First-principles data

[DFT-PBEsol] Pd3Co5 (P3m1), (11-20) surface, 6.5 Å thick: net magnetic moment = 1.26 μB per atom
[DFT-r2SCAN] Zn12Ru3Fe (Amm2): net magnetic moment = 0.24 μB per atom
[DFT-PBEsol] Cu8Sb, (110)-cut slab, thickness ≈ 11 Å, Mn substituted for the outermost Cu: net magnetic moment = 1.21 μB per atom
[DFT-PBEsol] IrCo5Cr2 (I4/mmm) (remark: doubtful): net magnetic moment = 0.06 μB per atom
[DFT-PBEsol] HfMnO4 (P2/c), (010) surface, 5.1 Å film (remark: not the ground state): net magnetic moment = 0.50 μB per atom
[WC] Ga2Co2Fe2NbTa (P-4m2): net magnetic moment = 0.25 μB per atom
[DFT-r2SCAN] GaNiFeMn (F-43m), (1 1 0) surface, 4.0 Å thick: net magnetic moment = 1.85 μB per atom
[DFT-r2SCAN] Ni4Pt4CoFe (P4mm), (1 1 0) surface, 5.6 Å thick: net magnetic moment = 1.05 μB per atom
[MS2] Fe4Co8SiGe3 (Pm-3m): net magnetic moment = 1.46 μB per atom
[DFT-PBEsol] CoTi4Zr (P4/mmm), (1 1 0) surface, 8.3 Å thick: net magnetic moment = 0.00 μB per atom
[DFT-HSE06] AlCuPtMn (F-43m), (1 1 0) surface, 8.5 Å thick: net magnetic moment = 1.13 μB per atom
[optB86b-vdW+U] RuCoEuSi2 (I-4m2): net magnetic moment = 1.40 μB per atom